Relaxed structures from a DFT study of Al(CH3)2 adsorbed on Al-terminated γ-TiAl(110) precovered with 7.3 I per nm²

They can include metastable forms and reference structures, such as a clean host or a free molecule. Learned potentials proposed many of the starting structures, and made any amorphous part.

A slab (Al48I10Ti36), relaxed in rev-vdW-DF2 with the first 48 atoms held:
94
Lattice="12.1905 0 0 -4.0635 11.2331 0 0 0 25" pbc="T T F"
Al 0 1.404 6
Al 4.064 1.404 6
Al 8.127 1.404 6
Al 0 4.212 6
Al 4.064 4.212 6
Al 8.127 4.212 6
Al 0 7.021 6
Al 4.064 7.021 6
Al 8.127 7.021 6
Al 0 9.829 6
Al 4.064 9.829 6
Al 8.127 9.829 6
Ti 2.032 0 7.404
Ti 6.095 0 7.404
Ti 10.159 0 7.404
Ti 2.032 2.808 7.404
Ti 6.095 2.808 7.404
Ti 10.159 2.808 7.404
Ti -2.032 5.617 7.404
Ti 2.032 5.617 7.404
Ti 6.095 5.617 7.404
Ti -2.032 8.425 7.404
Ti 2.032 8.425 7.404
Ti 6.095 8.425 7.404
Al 0 1.404 8.808
Al 4.064 1.404 8.808
Al 8.127 1.404 8.808
Al 0 4.212 8.808
Al 4.064 4.212 8.808
Al 8.127 4.212 8.808
Al 0 7.021 8.808
Al 4.064 7.021 8.808
Al 8.127 7.021 8.808
Al 0 9.829 8.808
Al 4.064 9.829 8.808
Al 8.127 9.829 8.808
Ti 2.032 0 10.212
Ti 6.095 0 10.212
Ti 10.159 0 10.212
Ti 2.032 2.808 10.212
Ti 6.095 2.808 10.212
Ti 10.159 2.808 10.212
Ti -2.032 5.617 10.212
Ti 2.032 5.617 10.212
Ti 6.095 5.617 10.212
Ti -2.032 8.425 10.212
Ti 2.032 8.425 10.212
Ti 6.095 8.425 10.212
Al 0 1.402 11.615
Al 8.129 4.138 11.601
Al 0.009 4.24 11.594
Al 4.062 4.216 11.633
Al 8.118 7.013 11.588
Al -0.011 7.056 11.634
Al 8.124 9.825 11.627
Al -0.04 9.862 11.648
Al 4.046 1.408 11.679
Al 8.142 1.359 11.688
Al 4.09 7.043 11.684
Al 4.094 9.842 11.693
Ti 6.157 5.512 12.939
Ti 10.139 5.583 12.881
Ti 2.004 8.534 12.876
Ti 10.205 2.769 12.992
Ti 1.995 2.896 12.989
Ti 2.007 5.715 13.028
Ti -2.083 8.422 13.041
Ti 1.993 11.22 13.03
Ti 1.979 0.014 13.056
Ti 6.106 2.702 13.084
Ti 6.185 8.412 13.119
Ti 6.172 11.188 13.148
Al 0.053 1.458 14.366
Al 8.259 4.107 14.398
Al -0.062 4.217 14.394
Al 4.014 4.187 14.405
Al 8.179 6.976 14.388
Al 8.226 9.817 14.533
Al -0.757 6.991 14.827
Al 5.037 6.923 14.996
Al 2.981 1.49 15.066
Al -1.028 9.833 15.057
Al 9.378 1.481 15.2
I 2.108 7.497 15.315
I 6.018 1.161 15.53
Al 5.493 9.786 15.466
I 8.164 5.694 16.747
I -0.259 5.254 16.925
I 4.386 5.17 17
I 7.798 9.774 17.176
I 2.163 1.944 17.462
I -0.364 9.444 17.507
I 3.975 9.543 17.583
I 9.507 2.051 17.674

A slab (Al48I10Ti36), relaxed in rev-vdW-DF2 with the first 48 atoms held:
94
Lattice="12.1905 0 0 -4.0635 11.2331 0 0 0 25" pbc="T T F"
Al 0 1.404 6
Al 4.064 1.404 6
Al 8.127 1.404 6
Al 0 4.212 6
Al 4.064 4.212 6
Al 8.127 4.212 6
Al 0 7.021 6
Al 4.064 7.021 6
Al 8.127 7.021 6
Al 0 9.829 6
Al 4.064 9.829 6
Al 8.127 9.829 6
Ti 2.032 0 7.404
Ti 6.095 0 7.404
Ti 10.159 0 7.404
Ti 2.032 2.808 7.404
Ti 6.095 2.808 7.404
Ti 10.159 2.808 7.404
Ti -2.032 5.617 7.404
Ti 2.032 5.617 7.404
Ti 6.095 5.617 7.404
Ti -2.032 8.425 7.404
Ti 2.032 8.425 7.404
Ti 6.095 8.425 7.404
Al 0 1.404 8.808
Al 4.064 1.404 8.808
Al 8.127 1.404 8.808
Al 0 4.212 8.808
Al 4.064 4.212 8.808
Al 8.127 4.212 8.808
Al 0 7.021 8.808
Al 4.064 7.021 8.808
Al 8.127 7.021 8.808
Al 0 9.829 8.808
Al 4.064 9.829 8.808
Al 8.127 9.829 8.808
Ti 2.032 0 10.212
Ti 6.095 0 10.212
Ti 10.159 0 10.212
Ti 2.032 2.808 10.212
Ti 6.095 2.808 10.212
Ti 10.159 2.808 10.212
Ti -2.032 5.617 10.212
Ti 2.032 5.617 10.212
Ti 6.095 5.617 10.212
Ti -2.032 8.425 10.212
Ti 2.032 8.425 10.212
Ti 6.095 8.425 10.212
Al 0.014 1.412 11.618
Al 4.072 1.425 11.618
Al -0.009 4.222 11.588
Al 4.065 4.224 11.649
Al 8.124 4.167 11.58
Al 8.131 7.029 11.569
Al -0.011 7.061 11.649
Al 8.138 9.822 11.601
Al 8.129 1.365 11.668
Al 4.065 7.017 11.72
Al 4.079 9.792 11.652
Al -0.015 9.876 11.655
Ti 10.102 5.625 12.892
Ti 10.149 2.821 12.95
Ti 1.94 5.614 13.005
Ti 6.191 5.559 12.996
Ti 6.239 8.359 13.046
Ti -2.06 8.486 13.022
Ti 1.98 8.527 12.998
Ti 6.151 11.141 12.987
Ti 1.938 0.032 13.124
Ti 6.19 2.81 13.13
Ti 2.078 11.227 13.146
Ti 1.92 2.894 13.164
Al 3.966 1.453 14.203
Al -0.283 1.407 14.359
Al -0.227 4.245 14.42
Al 8.299 4.206 14.398
Al 4.069 4.308 14.391
Al 8.255 6.989 14.379
Al 4.217 9.87 14.425
Al -0.244 9.809 14.617
Al 8.087 9.793 14.634
Al -0.604 7 14.69
Al 9.058 1.393 14.926
I 2.055 7.066 15.297
Al 5.744 6.242 15.534
I 6.162 1.432 15.719
I 1.816 1.671 16.02
I 4.855 8.539 16.784
I -0.526 5.126 16.984
I 7.926 5.628 17.035
I 4.126 4.548 17.165
I 8.447 9.645 17.209
I 0.203 9.739 17.209
I 9.484 1.465 17.465

A slab (Al48I10Ti36), relaxed in rev-vdW-DF2 with the first 48 atoms held:
94
Lattice="12.1905 0 0 -4.0635 11.2331 0 0 0 25" pbc="T T F"
Al 0 1.404 6
Al 4.064 1.404 6
Al 8.127 1.404 6
Al 0 4.212 6
Al 4.064 4.212 6
Al 8.127 4.212 6
Al 0 7.021 6
Al 4.064 7.021 6
Al 8.127 7.021 6
Al 0 9.829 6
Al 4.064 9.829 6
Al 8.127 9.829 6
Ti 2.032 0 7.404
Ti 6.095 0 7.404
Ti 10.159 0 7.404
Ti 2.032 2.808 7.404
Ti 6.095 2.808 7.404
Ti 10.159 2.808 7.404
Ti -2.032 5.617 7.404
Ti 2.032 5.617 7.404
Ti 6.095 5.617 7.404
Ti -2.032 8.425 7.404
Ti 2.032 8.425 7.404
Ti 6.095 8.425 7.404
Al 0 1.404 8.808
Al 4.064 1.404 8.808
Al 8.127 1.404 8.808
Al 0 4.212 8.808
Al 4.064 4.212 8.808
Al 8.127 4.212 8.808
Al 0 7.021 8.808
Al 4.064 7.021 8.808
Al 8.127 7.021 8.808
Al 0 9.829 8.808
Al 4.064 9.829 8.808
Al 8.127 9.829 8.808
Ti 2.032 0 10.212
Ti 6.095 0 10.212
Ti 10.159 0 10.212
Ti 2.032 2.808 10.212
Ti 6.095 2.808 10.212
Ti 10.159 2.808 10.212
Ti -2.032 5.617 10.212
Ti 2.032 5.617 10.212
Ti 6.095 5.617 10.212
Ti -2.032 8.425 10.212
Ti 2.032 8.425 10.212
Ti 6.095 8.425 10.212
Al 0.014 1.413 11.619
Al 4.071 1.425 11.618
Al -0.009 4.223 11.588
Al 4.065 4.224 11.647
Al 8.123 4.168 11.58
Al 8.131 7.029 11.569
Al -0.01 7.06 11.649
Al 8.138 9.822 11.601
Al 8.128 1.366 11.668
Al 4.066 7.019 11.719
Al 4.079 9.793 11.651
Al -0.015 9.876 11.656
Ti 10.103 5.625 12.892
Ti 10.148 2.823 12.951
Ti 1.945 5.615 13.004
Ti 6.189 5.56 12.996
Ti 6.242 8.36 13.045
Ti -2.06 8.487 13.021
Ti 1.981 8.529 12.999
Ti 6.151 11.142 12.987
Ti 1.939 0.032 13.125
Ti 6.187 2.811 13.13
Ti 2.078 11.226 13.147
Ti 1.923 2.894 13.162
Al 3.965 1.451 14.203
Al -0.283 1.409 14.356
Al -0.223 4.247 14.418
Al 8.298 4.207 14.397
Al 4.07 4.308 14.391
Al 8.255 6.989 14.378
Al 4.217 9.87 14.423
Al -0.242 9.807 14.616
Al 8.088 9.795 14.633
Al -0.609 7 14.694
Al 9.058 1.394 14.925
I 2.051 7.068 15.297
Al 5.744 6.243 15.533
I 6.157 1.437 15.721
I 1.819 1.671 16.02
I 4.854 8.538 16.784
I -0.525 5.121 16.985
I 7.925 5.631 17.034
I 4.127 4.551 17.166
I 8.444 9.649 17.209
I 0.201 9.74 17.21
I 9.476 1.461 17.466

A slab (Al49C2H6I10Ti36), relaxed in rev-vdW-DF2 with the first 48 atoms held:
103
Lattice="12.1905 0 0 -4.0635 11.2331 0 0 0 27.5" pbc="T T F"
Al 0 1.404 6
Al 4.064 1.404 6
Al 8.127 1.404 6
Al 0 4.212 6
Al 4.064 4.212 6
Al 8.127 4.212 6
Al 0 7.021 6
Al 4.064 7.021 6
Al 8.127 7.021 6
Al 0 9.829 6
Al 4.064 9.829 6
Al 8.127 9.829 6
Ti 2.032 0 7.404
Ti 6.095 0 7.404
Ti 10.159 0 7.404
Ti 2.032 2.808 7.404
Ti 6.095 2.808 7.404
Ti 10.159 2.808 7.404
Ti -2.032 5.617 7.404
Ti 2.032 5.617 7.404
Ti 6.095 5.617 7.404
Ti -2.032 8.425 7.404
Ti 2.032 8.425 7.404
Ti 6.095 8.425 7.404
Al 0 1.404 8.808
Al 4.064 1.404 8.808
Al 8.127 1.404 8.808
Al 0 4.212 8.808
Al 4.064 4.212 8.808
Al 8.127 4.212 8.808
Al 0 7.021 8.808
Al 4.064 7.021 8.808
Al 8.127 7.021 8.808
Al 0 9.829 8.808
Al 4.064 9.829 8.808
Al 8.127 9.829 8.808
Ti 2.032 0 10.212
Ti 6.095 0 10.212
Ti 10.159 0 10.212
Ti 2.032 2.808 10.212
Ti 6.095 2.808 10.212
Ti 10.159 2.808 10.212
Ti -2.032 5.617 10.212
Ti 2.032 5.617 10.212
Ti 6.095 5.617 10.212
Ti -2.032 8.425 10.212
Ti 2.032 8.425 10.212
Ti 6.095 8.425 10.212
Al -0.007 1.432 11.616
Al 4.065 1.42 11.603
Al 8.124 1.384 11.64
Al -0.022 4.237 11.608
Al 8.135 4.196 11.589
Al 8.143 7.015 11.563
Al 4.051 9.803 11.609
Al 8.148 9.867 11.559
Al 4.069 4.184 11.728
Al 4.062 6.979 11.697
Al 0.005 7.053 11.654
Al 0.014 9.884 11.656
Ti 6.179 8.4 12.872
Ti -2.058 8.557 12.946
Ti 6.103 11.185 12.909
Ti 10.141 2.859 12.954
Ti 10.106 5.647 12.955
Ti 2.029 8.472 13.045
Ti 1.925 0.119 13.136
Ti 6.229 5.534 13.062
Ti 1.958 5.555 13.06
Ti 6.337 2.785 13.235
Ti 1.799 2.876 13.2
Ti 2.13 11.225 13.201
Al 4.087 1.549 14.146
Al 8.165 7.028 14.389
Al -0.477 7.076 14.422
Al 4.291 9.76 14.392
Al 8.015 9.855 14.357
Al -0.303 4.288 14.542
Al -0.096 9.858 14.515
Al -0.508 1.417 14.578
Al 4.225 4.27 14.554
Al 8.355 4.261 14.579
Al 8.806 1.367 14.7
Al 5.053 6.992 14.913
I 2.016 7.007 15.417
I 6.405 1.255 15.897
I 1.97 1.419 15.874
I 8.482 8.509 16.685
I 10.392 1.048 17.033
I 4.664 8.671 17.033
I 4.118 4.369 17.207
I 0.045 9.707 17.168
I 0.043 4.547 17.36
I 8.056 4.524 17.358
H -1.659 7.461 18.819
Al 10.146 4.899 19.04
C -1.983 6.77 19.61
H 10.066 2.419 19.83
H 9.226 7.109 19.979
C 10.11 3.407 20.307
H -1.268 6.863 20.444
H -1.184 3.434 20.948
H 9.232 3.502 20.967

A slab (Al49C2H6I10Ti36), relaxed in rev-vdW-DF2 with the first 48 atoms held:
103
Lattice="12.1905 0 0 -4.0635 11.2331 0 0 0 27.5" pbc="T T F"
Al 0 1.404 6
Al 4.064 1.404 6
Al 8.127 1.404 6
Al 0 4.212 6
Al 4.064 4.212 6
Al 8.127 4.212 6
Al 0 7.021 6
Al 4.064 7.021 6
Al 8.127 7.021 6
Al 0 9.829 6
Al 4.064 9.829 6
Al 8.127 9.829 6
Ti 2.032 0 7.404
Ti 6.095 0 7.404
Ti 10.159 0 7.404
Ti 2.032 2.808 7.404
Ti 6.095 2.808 7.404
Ti 10.159 2.808 7.404
Ti -2.032 5.617 7.404
Ti 2.032 5.617 7.404
Ti 6.095 5.617 7.404
Ti -2.032 8.425 7.404
Ti 2.032 8.425 7.404
Ti 6.095 8.425 7.404
Al 0 1.404 8.808
Al 4.064 1.404 8.808
Al 8.127 1.404 8.808
Al 0 4.212 8.808
Al 4.064 4.212 8.808
Al 8.127 4.212 8.808
Al 0 7.021 8.808
Al 4.064 7.021 8.808
Al 8.127 7.021 8.808
Al 0 9.829 8.808
Al 4.064 9.829 8.808
Al 8.127 9.829 8.808
Ti 2.032 0 10.212
Ti 6.095 0 10.212
Ti 10.159 0 10.212
Ti 2.032 2.808 10.212
Ti 6.095 2.808 10.212
Ti 10.159 2.808 10.212
Ti -2.032 5.617 10.212
Ti 2.032 5.617 10.212
Ti 6.095 5.617 10.212
Ti -2.032 8.425 10.212
Ti 2.032 8.425 10.212
Ti 6.095 8.425 10.212
Al -0.015 1.399 11.566
Al 8.135 1.361 11.635
Al -0.021 4.226 11.561
Al 8.122 4.223 11.616
Al 8.128 6.988 11.625
Al -0.003 7.065 11.623
Al 4.08 9.772 11.638
Al 8.129 9.809 11.582
Al 4.087 4.238 11.689
Al -0.012 9.888 11.652
Al 4.059 1.436 11.755
Al 4.076 6.993 11.757
Ti 10.202 2.793 12.891
Ti -2.027 5.603 12.923
Ti 1.93 0.018 12.994
Ti 1.828 2.853 13.028
Ti 1.879 5.612 13.028
Ti 6.24 8.381 13.037
Ti -2.037 8.452 13.001
Ti 6.119 11.154 12.967
Ti 6.25 2.805 13.053
Ti 1.966 8.501 13.054
Ti 2.107 11.173 13.057
Ti 6.183 5.572 13.324
Al 3.838 4.023 14.295
Al -0.09 1.424 14.431
Al 8.38 4.157 14.42
Al 4.195 9.802 14.422
Al 8.179 9.807 14.413
Al -0.173 4.196 14.456
Al 8.374 6.991 14.489
Al -0.27 9.921 14.514
Al 8.788 1.375 14.699
Al -0.524 7.012 14.683
Al 2.965 1.46 15.002
I 5.845 1.362 15.431
I 2.177 7.034 15.368
Al 6.005 7.932 15.585
I 5.244 5.185 16.269
I 11.998 0.027 16.798
I -0.621 5.362 16.991
I 8.829 2.686 17.052
I 8.105 7.333 17.276
I 4.421 9.332 17.286
I -0.103 9.559 17.352
I 2.745 2.357 17.64
H 6.225 1.156 18.71
Al 3.799 0.346 19.149
C 5.63 0.876 19.593
H -2.611 10.791 19.859
H 6.157 0.049 20.098
H 5.631 1.739 20.279
C -1.681 11.045 20.388
H -1.375 10.164 20.974
H 2.155 0.622 21.1

A slab (Al49C2H6I10Ti36), relaxed in rev-vdW-DF2 with the first 48 atoms held:
103
Lattice="12.1905 0 0 -4.0635 11.2331 0 0 0 27.5" pbc="T T F"
Al 0 1.404 6
Al 4.064 1.404 6
Al 8.127 1.404 6
Al 0 4.212 6
Al 4.064 4.212 6
Al 8.127 4.212 6
Al 0 7.021 6
Al 4.064 7.021 6
Al 8.127 7.021 6
Al 0 9.829 6
Al 4.064 9.829 6
Al 8.127 9.829 6
Ti 2.032 0 7.404
Ti 6.095 0 7.404
Ti 10.159 0 7.404
Ti 2.032 2.808 7.404
Ti 6.095 2.808 7.404
Ti 10.159 2.808 7.404
Ti -2.032 5.617 7.404
Ti 2.032 5.617 7.404
Ti 6.095 5.617 7.404
Ti -2.032 8.425 7.404
Ti 2.032 8.425 7.404
Ti 6.095 8.425 7.404
Al 0 1.404 8.808
Al 4.064 1.404 8.808
Al 8.127 1.404 8.808
Al 0 4.212 8.808
Al 4.064 4.212 8.808
Al 8.127 4.212 8.808
Al 0 7.021 8.808
Al 4.064 7.021 8.808
Al 8.127 7.021 8.808
Al 0 9.829 8.808
Al 4.064 9.829 8.808
Al 8.127 9.829 8.808
Ti 2.032 0 10.212
Ti 6.095 0 10.212
Ti 10.159 0 10.212
Ti 2.032 2.808 10.212
Ti 6.095 2.808 10.212
Ti 10.159 2.808 10.212
Ti -2.032 5.617 10.212
Ti 2.032 5.617 10.212
Ti 6.095 5.617 10.212
Ti -2.032 8.425 10.212
Ti 2.032 8.425 10.212
Ti 6.095 8.425 10.212
Al 0 1.391 11.572
Al 4.06 1.411 11.571
Al 8.133 1.413 11.568
Al 0.004 4.216 11.63
Al 4.057 4.218 11.629
Al 8.133 4.22 11.63
Al -0.005 7.01 11.62
Al 4.067 7.003 11.63
Al 8.127 7.026 11.565
Al -0.005 9.844 11.611
Al 4.07 9.842 11.608
Al 8.124 9.818 11.648
Ti 2.037 8.497 12.958
Ti 6.106 0.016 13.087
Ti 2.009 2.816 13.089
Ti 6.096 2.875 13.11
Ti 10.187 2.857 13.111
Ti 2.023 5.547 13.141
Ti -2.027 5.617 13.095
Ti 6.097 5.612 13.099
Ti -1.971 8.433 13.11
Ti 6.031 8.425 13.111
Ti -2.013 11.174 13.123
Ti 6.059 11.168 13.124
Al -0.026 1.371 14.133
Al 4.059 1.427 14.143
Al 8.144 1.45 14.131
Al 8.132 7.044 14.12
Al 3.792 7.042 14.306
Al 0.246 7.058 14.269
Al 4.068 4.237 14.495
Al -0.045 4.224 14.581
Al 8.156 4.245 14.574
Al 0.122 9.802 14.593
Al 3.953 9.786 14.589
Al 8.113 9.776 14.57
I -1.911 7.025 15.819
I 5.979 6.973 15.807
I 1.991 1.299 15.893
I 10.124 1.272 15.934
I 6.123 1.413 15.873
Al 1.867 5.399 15.971
H -0.471 3.221 16.706
C 0.136 4.141 16.703
H -0.45 4.894 17.246
I 8.112 9.714 17.239
I 3.99 9.762 17.23
I 0.024 9.905 17.235
I 4.026 4.098 17.276
I 8.202 4.265 17.252
H 0.986 3.854 17.351
C 1.68 6.6 17.523
H 0.737 7.163 17.537
H 2.497 7.332 17.596
H 1.71 5.963 18.421

A slab (Al49C2H6I10Ti36), relaxed in rev-vdW-DF2 with the first 48 atoms held:
103
Lattice="12.1905 0 0 -4.0635 11.2331 0 0 0 27.5" pbc="T T F"
Al 0 1.404 6
Al 4.064 1.404 6
Al 8.127 1.404 6
Al 0 4.212 6
Al 4.064 4.212 6
Al 8.127 4.212 6
Al 0 7.021 6
Al 4.064 7.021 6
Al 8.127 7.021 6
Al 0 9.829 6
Al 4.064 9.829 6
Al 8.127 9.829 6
Ti 2.032 0 7.404
Ti 6.095 0 7.404
Ti 10.159 0 7.404
Ti 2.032 2.808 7.404
Ti 6.095 2.808 7.404
Ti 10.159 2.808 7.404
Ti -2.032 5.617 7.404
Ti 2.032 5.617 7.404
Ti 6.095 5.617 7.404
Ti -2.032 8.425 7.404
Ti 2.032 8.425 7.404
Ti 6.095 8.425 7.404
Al 0 1.404 8.808
Al 4.064 1.404 8.808
Al 8.127 1.404 8.808
Al 0 4.212 8.808
Al 4.064 4.212 8.808
Al 8.127 4.212 8.808
Al 0 7.021 8.808
Al 4.064 7.021 8.808
Al 8.127 7.021 8.808
Al 0 9.829 8.808
Al 4.064 9.829 8.808
Al 8.127 9.829 8.808
Ti 2.032 0 10.212
Ti 6.095 0 10.212
Ti 10.159 0 10.212
Ti 2.032 2.808 10.212
Ti 6.095 2.808 10.212
Ti 10.159 2.808 10.212
Ti -2.032 5.617 10.212
Ti 2.032 5.617 10.212
Ti 6.095 5.617 10.212
Ti -2.032 8.425 10.212
Ti 2.032 8.425 10.212
Ti 6.095 8.425 10.212
Al 8.11 1.343 11.61
Al 4.062 1.395 11.631
Al 0.012 1.474 11.65
Al 4.112 4.206 11.629
Al 8.112 4.197 11.566
Al 8.12 7.034 11.563
Al -0.012 9.807 11.647
Al 8.136 9.872 11.573
Al 0.006 4.238 11.72
Al -0.006 6.997 11.704
Al 4.076 7.043 11.675
Al 4.037 9.784 11.71
Ti -2.145 8.472 12.941
Ti 6.109 11.225 12.922
Ti 6.187 2.74 12.983
Ti 10.045 2.856 13
Ti 2.168 5.582 13.015
Ti 6.151 5.612 12.964
Ti 10.042 5.627 12.999
Ti 6.191 8.437 12.994
Ti 1.977 0.102 13.073
Ti 2.131 2.884 13.091
Ti 1.972 11.12 13.073
Ti 1.965 8.337 13.196
Al 4.316 1.425 14.329
Al 8.221 1.321 14.444
Al -0.434 1.482 14.396
Al 8.061 4.191 14.433
Al 8.114 7.063 14.417
Al 8.115 9.859 14.403
Al 4.409 4.219 14.49
Al -0.346 9.792 14.461
Al -0.955 7.042 14.902
Al 5.135 7.009 14.996
Al -1.154 4.213 15.061
Al 5.339 9.865 15.096
I 1.733 6.428 15.516
I 2.493 9.926 15.552
I 1.897 1.627 15.712
I 8.132 5.719 16.83
I 7.321 10.424 17.041
I -1.015 8.652 17.094
I 8.212 1.661 17.284
I 4.393 3.805 17.367
I -0.481 3.994 17.549
I 4.72 7.587 17.527
H 4.574 0.112 17.72
C 4.926 0.381 18.728
Al 5.948 2.049 18.716
H 1.456 10.767 19.107
H 4.034 0.48 19.369
H 7.12 3.992 19.942
C 6.595 3.076 20.252
H 7.292 2.478 20.86
H 5.755 3.373 20.9

A slab (Al49C2H6I10Ti36), relaxed in rev-vdW-DF2 with the first 48 atoms held:
103
Lattice="12.1905 0 0 -4.0635 11.2331 0 0 0 27.5" pbc="T T F"
Al 0 1.404 6
Al 4.064 1.404 6
Al 8.127 1.404 6
Al 0 4.212 6
Al 4.064 4.212 6
Al 8.127 4.212 6
Al 0 7.021 6
Al 4.064 7.021 6
Al 8.127 7.021 6
Al 0 9.829 6
Al 4.064 9.829 6
Al 8.127 9.829 6
Ti 2.032 0 7.404
Ti 6.095 0 7.404
Ti 10.159 0 7.404
Ti 2.032 2.808 7.404
Ti 6.095 2.808 7.404
Ti 10.159 2.808 7.404
Ti -2.032 5.617 7.404
Ti 2.032 5.617 7.404
Ti 6.095 5.617 7.404
Ti -2.032 8.425 7.404
Ti 2.032 8.425 7.404
Ti 6.095 8.425 7.404
Al 0 1.404 8.808
Al 4.064 1.404 8.808
Al 8.127 1.404 8.808
Al 0 4.212 8.808
Al 4.064 4.212 8.808
Al 8.127 4.212 8.808
Al 0 7.021 8.808
Al 4.064 7.021 8.808
Al 8.127 7.021 8.808
Al 0 9.829 8.808
Al 4.064 9.829 8.808
Al 8.127 9.829 8.808
Ti 2.032 0 10.212
Ti 6.095 0 10.212
Ti 10.159 0 10.212
Ti 2.032 2.808 10.212
Ti 6.095 2.808 10.212
Ti 10.159 2.808 10.212
Ti -2.032 5.617 10.212
Ti 2.032 5.617 10.212
Ti 6.095 5.617 10.212
Ti -2.032 8.425 10.212
Ti 2.032 8.425 10.212
Ti 6.095 8.425 10.212
Al 8.155 1.384 11.549
Al -0.026 1.371 11.61
Al 4.063 1.442 11.632
Al 8.152 4.194 11.571
Al 0.016 4.252 11.636
Al 0.008 7.045 11.65
Al 8.105 7.043 11.595
Al 4.078 9.781 11.616
Al 8.09 9.881 11.624
Al 4.08 4.189 11.74
Al 4.106 6.968 11.724
Al -0.02 9.846 11.652
Ti 10.183 2.798 12.949
Ti -2.066 5.723 12.922
Ti 2.038 8.45 12.903
Ti 2.07 11.206 12.938
Ti 1.905 2.796 13.031
Ti -2.053 8.515 13.038
Ti 2.051 0.049 13.123
Ti 6.332 2.677 13.053
Ti 6.234 5.477 13.089
Ti 2.041 5.661 13.114
Ti 6.121 8.428 13.053
Ti 9.809 0.002 13.282
Al -0.126 1.35 14.314
Al 4.076 1.362 14.317
Al 8.354 4.264 14.347
Al 8.059 9.895 14.272
Al -0.428 4.296 14.393
Al 8.148 7.029 14.404
Al 0.04 9.793 14.583
Al 4.929 6.85 14.89
Al -0.944 6.996 14.95
I 7.476 0.513 15.2
Al 9.721 2.227 15.41
I 2.314 7.496 15.402
I 1.967 4.02 15.532
Al 5.844 4.349 15.525
Al 5.768 9.3 15.647
Al -2.094 11.129 15.715
C 0.554 9.898 16.567
H 1.652 9.928 16.633
I 4.724 2.231 16.886
I 8.081 8.178 16.947
H 0.203 9.02 17.13
H 0.204 10.78 17.11
I 8.174 3.96 17.219
I 11.351 1.881 17.387
I -0.741 6.336 17.466
I 4.94 5.982 17.585
C -2.197 11.053 17.692
I 4.742 9.887 17.961
H -3.232 10.931 18.029
H 2.269 0.74 18.145
H -1.615 10.198 18.061

A slab (Al48I10Ti36), relaxed in rev-vdW-DF2 with the first 48 atoms held:
94
Lattice="12.1905 0 0 -4.0635 11.2331 0 0 0 27.5" pbc="T T F"
Al 0 1.404 6
Al 4.064 1.404 6
Al 8.127 1.404 6
Al 0 4.212 6
Al 4.064 4.212 6
Al 8.127 4.212 6
Al 0 7.021 6
Al 4.064 7.021 6
Al 8.127 7.021 6
Al 0 9.829 6
Al 4.064 9.829 6
Al 8.127 9.829 6
Ti 2.032 0 7.404
Ti 6.095 0 7.404
Ti 10.159 0 7.404
Ti 2.032 2.808 7.404
Ti 6.095 2.808 7.404
Ti 10.159 2.808 7.404
Ti -2.032 5.617 7.404
Ti 2.032 5.617 7.404
Ti 6.095 5.617 7.404
Ti -2.032 8.425 7.404
Ti 2.032 8.425 7.404
Ti 6.095 8.425 7.404
Al 0 1.404 8.808
Al 4.064 1.404 8.808
Al 8.127 1.404 8.808
Al 0 4.212 8.808
Al 4.064 4.212 8.808
Al 8.127 4.212 8.808
Al 0 7.021 8.808
Al 4.064 7.021 8.808
Al 8.127 7.021 8.808
Al 0 9.829 8.808
Al 4.064 9.829 8.808
Al 8.127 9.829 8.808
Ti 2.032 0 10.212
Ti 6.095 0 10.212
Ti 10.159 0 10.212
Ti 2.032 2.808 10.212
Ti 6.095 2.808 10.212
Ti 10.159 2.808 10.212
Ti -2.032 5.617 10.212
Ti 2.032 5.617 10.212
Ti 6.095 5.617 10.212
Ti -2.032 8.425 10.212
Ti 2.032 8.425 10.212
Ti 6.095 8.425 10.212
Al 4.072 1.408 11.633
Al 8.116 1.376 11.597
Al 8.141 4.198 11.596
Al 8.134 7.024 11.585
Al 0.016 9.803 11.647
Al 8.127 9.891 11.606
Al -0.012 1.442 11.664
Al -0.029 4.218 11.674
Al 4.088 4.215 11.652
Al -0.011 7.015 11.684
Al 4.066 7.006 11.669
Al 4.039 9.781 11.651
Ti 2.042 5.587 12.935
Ti 10.086 0.04 12.961
Ti 2.036 0.096 13.023
Ti 6.174 2.793 12.985
Ti 2.035 2.871 12.955
Ti 6.148 5.606 13.011
Ti 10.109 5.61 13.038
Ti 6.166 8.403 12.957
Ti -2.125 8.453 12.98
Ti 10.093 2.795 13.113
Ti 2.056 11.11 13.071
Ti 2.025 8.307 13.201
Al 4.371 1.486 14.344
Al 8.02 1.371 14.414
Al 8.102 4.189 14.428
Al 8.111 7.058 14.421
Al -0.307 9.782 14.351
Al 4.451 9.759 14.407
Al 8.083 9.826 14.383
Al 5.166 4.172 15.039
Al 5.095 7.025 15.016
Al -1.089 7.107 15.055
Al -1.169 4.274 15.161
Al 10.546 1.479 15.439
I 1.959 1.759 15.45
I 1.963 6.21 15.511
I 2.061 9.871 15.803
I 8.16 5.607 16.842
I 7.673 10.752 16.944
I 8.368 1.505 17.177
I -1.026 8.153 17.444
I 4.641 3.629 17.497
I 4.918 7.845 17.473
I -0.391 3.866 17.617
